First-principles data

| Compound | System | Functional | Remark | Result |
|---|---|---|---|---|
| near-interface Si dangling bond with three N back-bonds at Si$_3$N$_4$ on both polar faces of GaN | 5.1 Å into the amorphous Si3N4 from interface 2, the N face, (000-1), of GaN against Si3N4, total charge 0, reaction: Si• + HF → Si-F + H | r2SCAN+rVV10 | one path at one site in one model; the start was held apart, and is no minimum; the path dips below its start; not checked against measurements | energy of the initial state relative to the neutral dangling bond alone and HF in the gas -0.53 eV |
| Ga dangling bond back-bonded to three As atoms near the HfO$_2$/GaAs(110) interface | 1.0 Å into the GaAs from interface 2, the lower (110) face of GaAs against HfO2, total charge 0, reaction: Ga• + HF → Ga-F + H | HISS | one path at one site in one model; the released atom ends up bonded, not free; not checked against measurements | energy of the initial state relative to the neutral dangling bond alone and HF in the gas 0.24 eV; energy of the final state relative to the neutral dangling bond alone and HF in the gas -0.78 eV; reaction energy from separated reactants to separated products 0.43 eV |
| Ge dangling bond back-bonded to two Ge and one O near the Al$_2$O$_3$/Ge(001) interface | 0.3 Å into the Ge from interface 2, the lower (001) face of Ge against Al2O3, total charge 0, reaction: Ge• + HF → Ge-F + H | HISS | one path at one site in one model; the released atom ends up bonded, not free; the start is hardly a minimum; not checked against measurements | energy of the initial state relative to the neutral dangling bond alone and HF in the gas 0.13 eV |
| Si dangling bond backed by two C and one N near the nitrided SiO$_2$/4H-SiC(11$\bar{2}$0) interface | 0.6 Å into the 4H-SiC from interface 1, total charge 0, reaction: Si• + HF → Si-F + H | RPBE | one path at one site in one model; not checked against measurements | energy of the initial state relative to the neutral dangling bond alone and HF in the gas 0.46 eV; energy of the transition state relative to the neutral dangling bond alone and HF in the gas 1.13 eV; reaction energy from separated reactants to separated products -0.32 eV |
| near-interface Si dangling bond with one Ge and two Si back-bonds under HfO$_2$/SiO$_2$ on Si-strained Si$_{0.75}$Ge$_{0.25}$(001) | 0.4 Å into the Si0.75Ge0.25 from interface 1, the upper (001) face of Si0.75Ge0.25 against SiO2, total charge 0, reaction: among the atoms of Si• + HF, a step that breaks Ge-Si, Hf-F and O-H and forms Si-F and Si-H | LC-ωPBE | one path at one site in one model; not checked against measurements | energy of the initial state relative to the neutral dangling bond alone and HF in the gas -1.85 eV; energy of the final state relative to the neutral dangling bond alone and HF in the gas -0.88 eV; reaction energy from separated reactants to separated products 0.09 eV |
| near-interface Si dangling bond with three N back-bonds at Si$_3$N$_4$ on both polar faces of Al$_{0.25}$Ga$_{0.75}$N | 1.0 Å into the amorphous Si3N4 from interface 2, the N face, (000-1), of Al0.25Ga0.75N against Si3N4, total charge 0, reaction: Si• + HF → Si-F + H | HSE | one path at one site in one model; the released atom ends up bonded, not free; the start is hardly a minimum; not checked against measurements | energy of the initial state relative to the neutral dangling bond alone and HF in the gas -0.34 eV |
| Ga dangling bond back-bonded to three N atoms near the Al$_2$SiO$_5$/GaN(0001) interface | 0.9 Å into the GaN from interface 1, the Ga face, (0001), of GaN against Al2SiO5, total charge 0, reaction: Ga• + HF → Ga-F + H | HSE | one path at one site in one model; not checked against measurements | energy of the initial state relative to the neutral dangling bond alone and HF in the gas 1.30 eV; energy of the transition state relative to the neutral dangling bond alone and HF in the gas 1.45 eV; energy of the final state relative to the neutral dangling bond alone and HF in the gas 0.87 eV; reaction energy from separated reactants to separated products 0.61 eV |
| a Si dangling bond (backed by two Si and one O) near the interface of SiO2 on Si0.75Ge0.25(001) strained to Si | 0.7 Å into the Si0.75Ge0.25 from interface 2, total charge 0, reaction: Si• + HF → Si-F + H | HSE | one path at one site in one model; the released atom ends up bonded, not free; not checked against measurements | energy of the initial state relative to the neutral dangling bond alone and HF in the gas 0.43 eV; energy of the transition state relative to the neutral dangling bond alone and HF in the gas 1.31 eV; energy of the final state relative to the neutral dangling bond alone and HF in the gas -0.28 eV; reaction energy from separated reactants to separated products 0.32 eV |